DFT results

rutile TiO2 [P42/mnm], F on O's site next to F on O's site, charge +1, spin 1/2, about C1 symmetry, nucleus: Ti with 6 O at 2.01 to 2.04 Å, with the most spin | HSE06 (remark: hardly checked against measurements for such a metal; this charge is never the stable one; much of the isotropic part may be the PAW potential's error; the orbital term is left out, and may be large) | principal ⁴⁷Ti hyperfine value (smallest in size) 10.8 MHz | principal ⁴⁷Ti hyperfine value (middle in size) 21.9 MHz | principal ⁴⁷Ti hyperfine value (largest in size) 56.1 MHz | core-polarization part of the isotropic ⁴⁷Ti hyperfine coupling 47.8 MHz